DFT results

Crystal & Case & Theory & Result \\
\hline
initially bare TiN(100), then modified (N replaced by 2 O: 5.6 per nm²) & recoil ejection of O from the surface, kick along the outward normal to the O atom, which has 2 O-Ti bonds to the surface and lies 0.02 Å below the highest atom, 0.71 nm² cell at 0 K, one trajectory after a recoil of 11.93 eV & r²SCAN molecular dynamics & restoring force on O at 4.6 fs 4.14 eV/Å; restoring force on O at 9.68 fs 4.29 eV/Å; restoring force on O at 14.42 fs 2.54 eV/Å; restoring force on O at 20.62 fs 2.33 eV/Å; restoring force on O at 27.34 fs 2.08 eV/Å; restoring force on O at 34.65 fs 1.57 eV/Å \\
α-cristobalite SiO2(101) with 4.9 Cl per nm² & recoil ejection of O from the surface, kick along the outward normal to the O atom, which has 2 O-Si bonds to the surface and lies 1.87 Å below the highest atom, 1.63 nm² cell at 0 K, one trajectory after a recoil of 11.28 eV & r²SCAN molecular dynamics & restoring force on O at 90.35 fs 0.01 eV/Å; restoring force on O at 117.35 fs 0.00 eV/Å; restoring force on O at 141.35 fs 0.03 eV/Å \\